First-principles data

1. intermetallic PdPtAl (P6$_{3}$/mmc): r²SCAN field gradient Vzz (Pd) 4.57 ×10²¹ V/m², field gradient's asymmetry (Pd) 0.00, quadrupole coupling size (Pd) 72.9 MHz, highest NQR line (Pd) 21.9 MHz, field gradient Vzz (Al) 2.66 ×10²¹ V/m², field gradient's asymmetry (Al) 0.00
2. NaFeInF6 (P42nm): r2SCAN+U field gradient Vzz (Na) -0.78 ×10²¹ V/m², field gradient's asymmetry (Na) 0.85, quadrupole coupling size (Na) 1.95 MHz, highest NQR line (Na) 1.09 MHz, field gradient Vzz (Fe) 19.1 ×10²¹ V/m², field gradient's asymmetry (Fe) 0.20
3. intermetallic PdCuAg$_{4}$ (C2/m): r²SCAN field gradient Vzz (Pd) 0.96 ×10²¹ V/m², field gradient's asymmetry (Pd) 0.66, quadrupole coupling size (Pd) 15.3 MHz, highest NQR line (Pd) 4.28 MHz, field gradient Vzz (Cu) -1.52 ×10²¹ V/m², field gradient's asymmetry (Cu) 0.03
4. RbCdAuSe2 (Cmme): r2SCAN+rVV10 field gradient Vzz (Rb) 1.13 ×10²¹ V/m², field gradient's asymmetry (Rb) 0.06, quadrupole coupling size (Rb) 3.66 MHz, highest NQR line (Rb) 1.83 MHz, field gradient Vzz (Cd) 5.74 ×10²¹ V/m², field gradient's asymmetry (Cd) 0.54
5. YInGeS$_{4}$ (P2$_{1}$): r2SCAN+rVV10 field gradient Vzz (Y) -4.08 ×10²¹ V/m², field gradient's asymmetry (Y) 0.87, field gradient Vzz (In) -4.86 ×10²¹ V/m², field gradient's asymmetry (In) 0.68, quadrupole coupling size (In) 90.7 MHz, highest NQR line (In) 14.5 MHz
6. MoCuP$_{2}$ (molybdenum copper phosphide) (P6$_{3}$/mmc): r²SCAN field gradient Vzz (Mo) -0.32 ×10²¹ V/m², field gradient's asymmetry (Mo) 0.00, quadrupole coupling size (Mo) 0.173 MHz, highest NQR line (Mo) 0.052 MHz, field gradient Vzz (Cu) -2.38 ×10²¹ V/m², field gradient's asymmetry (Cu) 0.00
7. Ba$_{2}$SnVO$_{6}$ (barium tin vanadium oxide) (I4/mmm): r2SCAN+U field gradient Vzz (V) 3.28 ×10²¹ V/m², field gradient's asymmetry (V) 0.00, quadrupole coupling size (V) 4.12 MHz, highest NQR line (V) 0.882 MHz
8. Pu(HF$_{2}$)F$_{2}$ (Cmcm): r2SCAN+U field gradient Vzz (H) 1.05 ×10²¹ V/m², field gradient's asymmetry (H) 0.04, quadrupole coupling size (H) 0.073 MHz, highest NQR line (H) 0.055 MHz
9. SrPd2Sn4 (Pnma): r²SCAN field gradient Vzz (Sr) 2.31 ×10²¹ V/m², field gradient's asymmetry (Sr) 0.48, quadrupole coupling size (Sr) 17.0 MHz, highest NQR line (Sr) 2.78 MHz
10. intermetallic Sr$_{2}$PdPt$_{3}$In$_{4}$ (P-4m2): r²SCAN field gradient Vzz (Sr) -0.96 ×10²¹ V/m², field gradient's asymmetry (Sr) 0.84, quadrupole coupling size (Sr) 7.07 MHz, highest NQR line (Sr) 1.11 MHz, field gradient Vzz (Pd) 8.06 ×10²¹ V/m², field gradient's asymmetry (Pd) 0.00
11. intermetallic Pd$_{9}$Al$_{2}$Bi (P4/mmm): r²SCAN field gradient Vzz (Al) -0.10 ×10²¹ V/m², field gradient's asymmetry (Al) 0.00, quadrupole coupling size (Al) 0.354 MHz, highest NQR line (Al) 0.106 MHz, field gradient Vzz (Bi) 12.5 ×10²¹ V/m², field gradient's asymmetry (Bi) 0.00
12. MgCu2-type SrAl2 (Fd-3m): r²SCAN field gradient Vzz (Sr) 0.00 ×10²¹ V/m², field gradient Vzz (Al) 1.00 ×10²¹ V/m², field gradient's asymmetry (Al) 0.00, quadrupole coupling size (Al) 3.53 MHz, highest NQR line (Al) 1.06 MHz